Calculated properties

crystal	case	theory	remark	result
CH adsorbed on Rh(211)	-	rev-vdW-DF2	-	net charge of the adsorbed species by Bader analysis -0.39 e; work function change upon adsorption at one adsorbate per 1.07 nm² -0.09 eV; highest adsorbate normal-mode frequency (harmonic approximation) 2894 cm^-1
CH3C(C)C(CH)CH2 adsorbed on the Ru (10-15) facet	-	rev-vdW-DF2	-	net charge of the adsorbed species by Bader analysis -1.16 e; work function change upon adsorption at one adsorbate per 1.35 nm² -0.39 eV; highest adsorbate normal-mode frequency (harmonic approximation) 3059 cm^-1
NH-precovered Ir(111) (7.8 NH per nm²) with adsorbed NH3	1.03 nm² cell	rev-vdW-DF2	-	net charge of the adsorbed species by Bader analysis 0.14 e; change in surface work function after adsorption -0.43 eV; highest adsorbate normal-mode frequency (harmonic approximation) 3422 cm^-1
Hf(NMe2)4 adsorbed on GaN(0001), with OH on three in four of the top Ga atoms and H2O on the rest	coverage 0.95 per nm², intact	r²SCAN+rVV10	the slab has an unscreened polarization field; the surface is metastable, as it has a lower form; at best metastable, as a reacted form is lower in r2SCAN+rVV10	net charge of the adsorbed species by Bader partitioning 0.06 e; shift in the local vacuum level above the surface upon adsorption -0.28 eV
AlMe2Cl adsorbed on bare diamond(100), with symmetric dimers (2×1)	coverage 0.99 per nm², intact	r²SCAN+rVV10	partly dissociated, with a bond stretched by over 18%; at best metastable, as a reacted form is lower in r2SCAN+rVV10	net charge of the adsorbed species by Bader partitioning 0.47 e; shift in the local vacuum level above the surface upon adsorption -0.19 eV; magnitude of the net Hirshfeld spin moment on the adsorbate 0.01 μB
Ti(NH2)(HI)I adsorbed on N/Ti-terminated TiN(100)	-	rev-vdW-DF2	some starts fell apart, so it may be short-lived	net charge of the adsorbed species by Bader analysis -0.13 e; work function change upon adsorption at one adsorbate per 1.07 nm² 0.56 eV; highest adsorbate normal-mode frequency (harmonic approximation) 3442 cm^-1
HfI4 adsorbed on the clean RuAl(110) surface	coverage 1.00 per nm², intact	r²SCAN+rVV10	partly dissociated, with a bond stretched by over 18%	net charge of the adsorbed species by Bader partitioning -0.34 e; Φ(with adsorbate) − Φ(without adsorbate) -0.58 eV
tricarbonyl(1,3-cyclohexadiene)ruthenium adsorbed on Si(100)-(2×1), with one OH and one H on each dimer, and every OH on the same side of the row	coverage 0.85 per nm², intact	r²SCAN+rVV10	-	net charge of the adsorbed species by Bader partitioning 0.00 e; shift in the local vacuum level above the surface upon adsorption -0.03 eV
CHCHCHC adsorbed on the Ni (111) facet	-	rev-vdW-DF2	-	net charge of the adsorbed species by Bader analysis -0.79 e; work function change upon adsorption at one adsorbate per 0.85 nm² -0.67 eV; highest adsorbate normal-mode frequency (harmonic approximation) 3057 cm^-1
SnF4 adsorbed on α-cristobalite SiO2(101) with 4.9 single silanols per nm²	coverage 0.61 per nm², intact	r²SCAN+rVV10	-	net charge of the adsorbed species by Bader partitioning -0.15 e; shift in the local vacuum level above the surface upon adsorption 0.69 eV
HfCp(NMe2)3 adsorbed on bare anatase TiO2(101)	coverage 0.52 per nm², intact	r²SCAN+rVV10	the gap nearly closes, so it's sensitive to the cell and method	net charge of the adsorbed species by Bader partitioning 0.25 e; shift in the local vacuum level above the surface upon adsorption -0.57 eV
CH2C(CH)N on Al-terminated θ-CuAl2(001)	-	rev-vdW-DF2	the surface itself rearranges	net charge of the adsorbed species by Bader analysis -2.96 e; work function change upon adsorption at one adsorbate per 1.46 nm² -0.03 eV; highest adsorbate normal-mode frequency (harmonic approximation) 3057 cm^-1
cyclo[CH2CH2CH2CH2CH](ads) on Co(0001)	-	rev-vdW-DF2	-	net charge of the adsorbed species by Bader analysis -0.30 e; work function change upon adsorption at one adsorbate per 0.85 nm² -1.21 eV; highest adsorbate normal-mode frequency (harmonic approximation) 2997 cm^-1
NiCp2 adsorbed on bare W(110)	coverage 0.88 per nm², intact	r²SCAN+rVV10	partly dissociated, with a bond stretched by over 18%	net charge of the adsorbed species by Bader partitioning -2.14 e; Φ(with adsorbate) − Φ(without adsorbate) -1.24 eV; magnitude of the net Hirshfeld spin moment on the adsorbate 0.00 μB
Mo(CH3)Cl adsorbed on the Mo (321) facet	-	rev-vdW-DF2	-	net charge of the adsorbed species by Bader analysis -0.77 e; work function change upon adsorption at one adsorbate per 1.11 nm² -0.15 eV; highest adsorbate normal-mode frequency (harmonic approximation) 2881 cm^-1
adsorbed cyclic CH(SiI2)CHCHCHCH on the Si-terminated RhSi(011) surface (MnP structure type, lattice parameters b < a < c)	-	rev-vdW-DF2	-	net charge of the adsorbed species by Bader analysis -0.94 e; work function change upon adsorption at one adsorbate per 1.58 nm² -0.33 eV; highest adsorbate normal-mode frequency (harmonic approximation) 3098 cm^-1
AlMe3 adsorbed on Ge(100)-(2×1), with one OH and one H on each dimer, and every OH on the same side of the row	coverage 0.78 per nm², intact	r²SCAN+rVV10	at best metastable, as a reacted form is lower in r2SCAN+rVV10	net charge of the adsorbed species by Bader partitioning 0.01 e; shift in the local vacuum level above the surface upon adsorption 0.55 eV
Ru(CH3NC(CH3)NCH2)(Me-amd) adsorbed on Ru/Si-terminated CsCl-type RuSi(110)	Me-amd: N,N'-dimethylacetamidinate	rev-vdW-DF2	-	net charge of the adsorbed species by Bader analysis -0.84 e; work function change upon adsorption at one adsorbate per 1.7 nm² -1.56 eV; highest adsorbate normal-mode frequency (harmonic approximation) 3056 cm^-1
adsorbed SiC on the Al-terminated γ-TiAl(110) surface	-	rev-vdW-DF2	-	net charge of the adsorbed species by Bader analysis -2.88 e; work function change upon adsorption at one adsorbate per 1.37 nm² 0.10 eV; highest adsorbate normal-mode frequency (harmonic approximation) 626 cm^-1
Mo(CO)6 adsorbed on the fluorinated m-HfO2(-111) surface with a surface F density of 18.3 nm⁻²	coverage 0.76 per nm², intact	r²SCAN+rVV10	the surface is metastable, as it has a lower form; a bond of the surface opens	net charge of the adsorbed species by Bader partitioning 0.06 e; shift in the local vacuum level above the surface upon adsorption -0.54 eV
(1,3-cyclohexadiene)(methylcyclopentadienyl)iridium adsorbed on hydroxylated α-Al2O3(0001), with 15.3 bridging OH per nm²	coverage 0.73 per nm², intact	r²SCAN+rVV10	-	net charge of the adsorbed species by Bader partitioning 0.00 e; shift in the local vacuum level above the surface upon adsorption 0.15 eV
SiCl on Si-precovered (16.1 nm⁻²), Si-terminated CoSi2(111)	1.12 nm² cell	rev-vdW-DF2	-	net charge of the adsorbed species by Bader analysis 0.06 e; change in surface work function after adsorption -0.13 eV; highest adsorbate normal-mode frequency (harmonic approximation) 515 cm^-1
Ni(CH2CHCH2) adsorbed on Al/Ni-terminated NiAl(110) precovered with 6.4 Al(CH3) per nm²	0.94 nm² cell	rev-vdW-DF2	the layer rearranges into a higher form than its reference, and a lower one may exist	net charge of the adsorbed species by Bader analysis -0.72 e; change in surface work function after adsorption -0.01 eV; highest adsorbate normal-mode frequency (harmonic approximation) 3129 cm^-1
CH2CHCC on Al/Co-terminated CoAl(110)	-	rev-vdW-DF2	-	net charge of the adsorbed species by Bader analysis -1.39 e; work function change upon adsorption at one adsorbate per 0.91 nm² -0.48 eV; highest adsorbate normal-mode frequency (harmonic approximation) 3038 cm^-1